DFT results

transition-state theory on r2SCAN+rVV10 (no better than guessing on published processes) run on bare W(110) versus amorphous Si3N4 with 4.3 NH2 and 4.3 NH per nm², initial uptake of trichloro(cyclopentadienyl)hafnium after the inhibitor bis(dimethylamino)dimethylsilane (100 Pa; a full layer wherever it stays), precursor at 10 Pa (remark: this method missed its lab check on sticking probabilities; first steps on ideal surfaces, not a film's selectivity; one patch of a glass that a learned potential made; the limits are for a further step that takes 1 s or no time; the slab has a lower form; this approach missed its lab check on selectivity; uptake on W(110) may be too high) finished: lower bound on log10 of the ratio of uptake rates, W(110) to Si3N4, at 150 °C = -15.2, log10(uptake rate on W(110) / uptake rate on Si3N4) at 150 °C, upper limit = -14.2